Crystal; Space group; Case; Functional; Remark; Result
Rh6ZnAs4; P-6m2; -; r²SCAN; -; "reflectance trough wavelength 550 nm; reflectivity at the dip 47 %"
Fr4CrTe4; I-42m; -; HSE; -; calculated VBM–CBM gap 1.24 eV
NbRh; P4/mmm; -; r²SCAN; -; "principal EFG component Vzz at the Nb site -1.43 ×10²¹ V/m²; η of the EFG at Nb 0.00; size of the Nb NMR quadrupolar coupling CQ 11.0 MHz; highest Nb NQR frequency 1.84 MHz; principal EFG component Vzz at the Rh site 3.70 ×10²¹ V/m²; η of the EFG at Rh 0.00"
KSeBr3; P2_1/m; -; r²SCAN+rVV10; -; "principal EFG component Vzz at the K site 0.93 ×10²¹ V/m²; η of the EFG at K 0.42; size of the K NMR quadrupolar coupling CQ 1.36 MHz; highest K NQR frequency 0.698 MHz; principal EFG component Vzz at the Se site -93.4 ×10²¹ V/m²; η of the EFG at Se 0.05"
Ca3LaMg4; P4/mmm; -; r²SCAN; -; La local moment 0.18 Bohr magnetons
AgAsSe2; P3m1; -; r²SCAN+rVV10; -; "principal EFG component Vzz at the Ag site 0.88 ×10²¹ V/m²; η of the EFG at Ag 0.00; principal EFG component Vzz at the As site -11.9 ×10²¹ V/m²; η of the EFG at As 0.00; size of the As NMR quadrupolar coupling CQ 89.6 MHz; highest As NQR frequency 44.8 MHz"
LaYbO3; Pnma; -; r²SCAN shifted to the HSE06 gap; -; "long-wavelength refractive index 1.87; ε∞ 3.50; n at 589 nm 1.89; static electronic birefringence 0.041; birefringence at 589 nm 0.043; Abbe value 66"
Ge2AsTe3; Immm; -; r²SCAN+rVV10; -; "mean atoms-in-molecules (AIM) basin volume for Ge 20.1 Å³; mean atoms-in-molecules (AIM) basin volume for As 22.2 Å³; mean atoms-in-molecules (AIM) basin volume for Te 30.4 Å³"
AgIr2F11; I4/mcm; -; r²SCAN; -; effective mass of holes in the a–b plane 25 m_0
Cs2KNbPo4; I-42m; -; r²SCAN+rVV10; -; effective mass of electrons 0.88 m_0
LaNiRhSnP; P4/nmm; -; r²SCAN; metallic, and in good metals electrons carry most of the heat; "B/G ratio 1.89; P-wave velocity VP 5.22 km s⁻¹; transverse wave speed cT 2.91 km s⁻¹; mean sound velocity vm 3.24 km s⁻¹; Debye temperature θD 367 K; κ_min 0.89 W/(m·K)"
CaGdNi2P2; P6_3/mmc; -; r²SCAN; -; occupied P 3p band center relative to the Fermi level -3.59 eV
CsRe3O6F10; P-1; -; r²SCAN; -; "shear modulus G 5.3 GPa; Young's modulus of elasticity 13.6 GPa; Poisson's ratio ν 0.27; density 4.83 g/cm³; K 9.8 GPa; universal elastic anisotropy index 0.70"
C8H12O2S; P2_1; -; r²SCAN+rVV10; -; calculated VBM–CBM gap 4.67 eV
Ca3Al2Sb4; C2/c; -; r²SCAN+rVV10; -; "energy above the convex hull 18 meV/atom; atomisation energy per atom 3.64 eV per atom; density 4.16 g/cm³; ΔEf with SOC -0.827 eV per atom"
Y4ZrIr5; P4/mmm; 193Ir Mössbauer spectrum; r²SCAN; -; ⟨δ⟩ relative to Ir metal 1.38 mm/s